Calculated properties

tetragonal Ag2MgGeO4 (I-4, no. 82) was studied in r²SCAN, where its volume equals 13.7 Å³/atom. Within PET-OMAD-S (machine-learned potential), rhombohedral Al3Ga4As7 (R3m, no. 160) is found to have a shear modulus (Hill average) of 36.95 GPa, a Young's modulus (Hill average) of 93.25 GPa, a Poisson's ratio (Hill average) of 0.262, a Vickers hardness (empirical estimate) of 5.580 GPa, a longitudinal speed of sound in a polycrystal of 4.989 km/s and a transverse speed of sound in a polycrystal of 2.834 km/s. Within r2SCAN+rVV10, monoclinic SnHfSe4 (C2/m, no. 12) is found to have a density of states within about 0.2 eV of the Fermi level of 0.166 states/eV per atom. Within GAM, MgO2 (Pa-3) (-4.5% biaxial strain in the (001) plane) is found to have a volume of 9.2 Å³/atom.